{"compound": "conversion of adsorbed AlH3Cl and adsorbed TiCl3 into adsorbed TiHCl3 and adsorbed AlH2Cl on Al-terminated Al3Ti(110)", "method": "harmonic transition-state theory on r2SCAN+rVV10//rev-vdW-DF2", "remark": "the same calculation in rev-vdW-DF2 missed its lab check on barriers; the saddle is only one stage's, and another may be higher; DFT didn't follow the whole path", "base-10 logarithm of the per-site reverse rate constant in s⁻¹ at 300 °C and unit coverages": 3.4}
{"compound": "gas-phase dissociative ionization e⁻ + GeMe3(Me-amd) → GeMe3 + Me-amd⁺ (rearranged) + 2 e⁻", "system": "Me-amd: N,N'-dimethylacetamidinato", "method": "ωB97M-V//ωB97X-D3(BJ)", "remark": "not checked against measurements", "0 K thermochemical threshold energy [eV]": 11.58}
{"compound": "a-InGaZnO (In:Ga:Zn = 1:4:1)", "system": "O atom (bonded to 3 Ga; 1.72 Å from the defect) at interstitial H (charge -1; as a hydroxyl; nearest metals Ga at 2.4 Å, Ga at 2.4 Å, Ga at 2.4 Å, Ga at 2.5 Å and Ga at 2.8 Å)", "method": "DFT-r2SCAN", "remark": "not checked against measurements; a learned potential made the glass; it may ionize in a larger cell; metals trap two of the electrons, and in HSE06 such forms are almost never as stable as charge +1; without the cell's charged background, about 0.2 eV higher per unit of positive charge; with the core hole its sign may differ", "initial-state O 1s binding energy relative to the average for oxygen in the defect-free film [eV]": 0.15, "initial-state chemical shift of the O 1s XPS binding energy from the same atom's defect-free value [eV]": 0.00}
{"compound": "Ir", "space_group": "Fm-3m", "system": "self-supporting film (orientation (110), thickness 0.68 nm), slab of 5 atomic layers, ordered N adlayer (9.5 atoms/nm²) on the top surface", "method": "DFT-r2SCAN", "remark": "this method missed its lab check on elements' work functions; the adsorbed layer is unstable against desorbing as molecules", "electron work function W, mean of the top and bottom sides [eV]": 5.07}
{"compound": "monoclinic ZrO2(-111), hydroxylated (4.5 bridging OH per nm²)", "system": "reaction RuCp2 → Ru(C5H5)* + C5H5* (RuCp2 = bis(cyclopentadienyl)ruthenium), 1.33 nm² of surface per supercell", "method": "optB88-vdW//r2SCAN+rVV10", "remark": "r2SCAN+rVV10 missed its lab check on barriers; the saddle may be that of another motion", "activation energy E_a referenced to the adsorbed state [eV]": 2.10, "E_TS − E(separated reactants) [eV]": 1.19}
{"compound": "ScAl3", "space_group": "Pm-3m", "system": "iridium on the aluminum site", "method": "DFT-r2SCAN", "remark": "not checked against measurements", "Ir impurity formation energy, referenced to bulk Ir and bulk Al [eV]": -1.40}
{"compound": "amorphous MoO3 with 4.1 OH/nm² (model of the native oxide on Mo)", "system": "reaction [C4H9O3P]H* + MoO2Cl2 → [C4H9O3P]MoO2Cl* + HCl at a full inhibitor layer of butylphosphonic acid (bound by BuPO3H2 + OH* → PC4H10O3* + H2O; 3.4 per nm²), 1.46 nm² periodic slab, gas held at 10 Pa", "method": "transition-state theory on optB88-vdW//r2SCAN+rVV10", "remark": "not checked against measurements; a chelated product may be lower; from a constrained structure, not a true saddle; one patch of a glass that a learned potential made; with estimated vibrations", "log10 of the net turnover frequency in s⁻¹ at 250 °C, neglecting competing reactions": 1.2, "log10 of the net turnover frequency in s⁻¹ at 400 °C, neglecting competing reactions": 0.7, "log10 of the net turnover frequency in s⁻¹ at 550 °C, neglecting competing reactions": 0.4}
{"compound": "OH-terminated anatase TiO2(001) with 4.7 terminal OH groups per nm²", "system": "reaction O-H* + Ti(NMe2)4 → O-Ti(NMe2)3* + HNMe2 (first ligand exchange), slab model with a 1.28 nm² lateral cell", "method": "HSE06-D3(BJ)//r2SCAN+rVV10", "remark": "r2SCAN+rVV10 missed its lab check on barriers; no saddle was found", "E_a,overall incl. desorption (largest energy increase from any state to a later one) [eV]": 0.54}
{"compound": "InGaZnO4 (amorphous)", "system": "O atom (neighbours Ga at 1.85 Å (which has 4 O), Ga at 1.86 Å (4 O), In at 2.13 Å (4 O); 2.95 Å from the defect) at an O vacancy (charge 0; the missing O was bonded to 3 In and 1 Ga; nearest metals In at 1.5 Å, In at 2.1 Å, Ga at 2.5 Å, In at 2.8 Å and Ga at 3.5 Å), 1 eV broadening, energies calibrated against the measured ZnO peak", "method": "r2SCAN with a full core hole", "remark": "not checked against measurements; a learned potential made the glass", "peak absorption cross section at the oxygen K edge (1st peak out of 4) [Mb]": 1.11, "σ_abs at O K-edge peak 2 of 4 [Mb]": 0.99, "O K-edge XANES peak cross-section (peak 3 of 4) [Mb]": 0.55, "oxygen K-edge X-ray absorption cross section at peak 4 of 4 [Mb]": 0.40}
{"compound": "S at the coincidence interface of Ru(0001) with Al-terminated α-Al2O3(0001)", "system": "one solute per 0.76 nm² of interface, lattice-matched at 3:1 surface cells with a 30° twist, mismatch strain of -1.6% and -1.6% taken up by Al2O3", "method": "DFT-PBEsol", "remark": "not checked against measurements; an idealized interface, with no sites tried inside the Al2O3; the cell's two interfaces act on each other across the thin layer; a lower structure may exist", "solute binding energy at the most stable site relative to a substitutional site in bulk Ru, negative if bound [eV]": -1.76}
{"compound": "BAs", "space_group": "F-43m", "system": "(111) coherent twin boundary, rotational twin, free-electron concentration 10×10²⁰ cm⁻³", "method": "DFT-r2SCAN", "expansion normal to the fault plane [Å]": 0.00}
{"compound": "gas-phase dissociation guan → CH3CHNC(N(CH3)2)NCH(CH3)2 + CH3", "system": "parent molecule: the neutral radical of the N,N'-diisopropyl-2-dimethylamidoguanidinato ligand", "method": "PBE0-D3(BJ)//ωB97X-D3(BJ)", "remark": "not checked against measurements", "bond dissociation energy at 0 K [eV]": 1.00}
{"compound": "Si-site vacancy near SiO2 on Si(001), model #3", "system": "8.8 Å into Si from interface 2, 4-fold Si-coordinated site", "method": "DFT-HSE06", "remark": "one site in one model; a nearby site is lower; a lower state of another sort isn't counted; the defect moves or rebonds away from this site; the carrier is trapped on other atoms nearby; this method missed its lab check", "thermodynamic transition level ε(-1/-2) relative to the Si valence band maximum [eV]": 1.07, "E_CBM(Si) − ε(-1/-2) [eV]": 0.06, "-1/-2 trap level above the valence band edge of amorphous SiO2 [eV]": 5.24, "conduction band minimum of amorphous SiO2 minus the (-1/-2) charge transition level [eV]": 2.24}
{"compound": "aqueous cleavage of the Si-O bond of Si(CH(CH3)2)(OH)2-OSiH3 (a cluster model of a low-k film or a silane's monolayer) by F⁻", "system": "3 additional explicit H₂O, etchant at 1 mol L⁻¹, associative reaction path", "method": "r2SCAN-D4/SMD//B3LYP-D4", "remark": "this method missed its lab check; the change with temperature is unreliable", "log10 of the reaction rate per bond in 1/s from the Eyring equation at 80 °C with 1 M etchant": 1.6}
{"compound": "an isolated pair of neutral I and Re atoms", "system": "lowest electronic state found, head-on collision, by centre-of-mass energy", "method": "scalar-relativistic ωB97M-V", "remark": "not checked against measurements", "distance of closest approach at 300 eV [Å]": 1.013, "distance of closest approach at 1000 eV [Å]": 0.756, "distance of closest approach at 3000 eV [Å]": 0.557}
{"compound": "Ga-doped wurtzite Al0.67Sc0.33N with Ga on 8.33% of cation sites", "system": "zero stress, one Al28Sc16Ga4N48 SQS supercell, coherent switching path through the planar layered-hexagonal structure", "method": "DFT-PBEsol", "remark": "not checked against measurements", "polarization switching barrier [meV per formula unit]": 68.2, "end-point energy difference of the switching path (final minus initial) at fixed dopant arrangement [meV per formula unit]": 2.0}
{"compound": "gas-phase reaction Al(CH3CH(CH2)CH3)2(CH3O) → Al(CH3CH(CH2)CH3)(CH3O)(CH3) + CH3CHCH2", "method": "transition-state theory on ωB97M-V//PBE0-D3(BJ) with Lindemann falloff", "remark": "this method missed its lab check on main-group rates", "lg(k/s⁻¹) at 300 °C in 100 Pa of N2": -1.9}
{"compound": "amorphous SiO2 surface carrying 4.1 × 10¹⁴ OH/cm²", "system": "band of the rock of CH3 bonded to N (the lower in wavenumber of 2 such; 3 modes per cell) at the reacting site after the step O-H* + SiMe3(NMe2) → O-SiMe2(NMe2)* + CH4, computational cell 1.5 nm² in area", "method": "DFT-PBEsol", "remark": "such values missed their lab check in r2SCAN+rVV10; one small patch, and a learned potential made the glass; the product may have lower forms", "intensity-weighted mean harmonic frequency [cm^-1]": 1092}
{"compound": "clean molybdenum (110) surface", "system": "reaction benzaldehyde → C7H5O* + H* (by C-H scission), 1.12 nm² of surface per supercell", "method": "RPBE//r2SCAN+rVV10", "remark": "r2SCAN+rVV10 missed its lab check on barriers", "activation energy E_a referenced to the adsorbed state [eV]": 0.73, "E_TS − E(separated reactants) [eV]": -1.40}
{"compound": "isolated neutral Zn–Nb atom pair", "system": "lowest unrestricted SCF solution located", "method": "scalar-relativistic r2SCAN", "expectation value of S² at a separation of 0.3 Å": 3.75, "expectation value of S² at a separation of 0.35 Å": 3.75, "expectation value of S² at a separation of 0.4 Å": 3.75, "expectation value of S² at a separation of 0.45 Å": 0.76, "expectation value of S² at a separation of 0.5 Å": 0.76, "expectation value of S² at a separation of 0.6 Å": 3.77}
{"compound": "the Σ7 (321)[-111] symmetric tilt grain boundary in diamond-cubic C", "method": "DFT-HSE06", "remark": "from thin grains and few k-points, so it can be tenths of an eV off; the cell has a built-in field", "calculated Eg [eV]": 5.11, "highest occupied level minus bulk valence band maximum [eV]": -0.14, "E_LUL − E_CBM,bulk [eV]": -0.39}
{"compound": "lone manganese adatom on suspended monolayer 1H-WS2 with one W and three of its coordinating S atoms missing, cut from the upper surface", "system": "deposited from above, final relaxed position, 77 atoms in the periodic sheet", "method": "HSE06+rVV10 on r2SCAN+rVV10 geometries", "ε_HOMO relative to E_vac on the atom's side [eV]": -5.87, "E_LUMO vs. vacuum level on the side with the atom [eV]": -5.37}
{"compound": "gas-phase dissociative electron attachment e⁻ + HfCp2(OMe) → HfCp2⁻ + OCH3", "method": "PBE0-D3(BJ)//ωB97X-D3(BJ)", "remark": "not checked against measurements", "0 K thermochemical threshold energy [eV]": 4.52}
{"compound": "Ga2O3 (amorphous)", "system": "Ga atom (with a share of the trapped electrons; neighbours O at 1.90, 1.94, 2.07 and 2.34 Å; nearest metal Ga at 2.46 Å; 1.66 Å from the defect) at an O vacancy (charge 0; the missing O was bonded to 3 Ga; nearest metals Ga at 1.1 Å, Ga at 1.7 Å, Ga at 2.6 Å, Ga at 3.1 Å and Ga at 3.5 Å)", "method": "LAK ΔSCF on r2SCAN geometries", "remark": "not checked against measurements; a learned potential made the glass", "Ga 2p core-level shift (CLS) from the mean Ga binding energy in the pristine film [eV]": 0.04}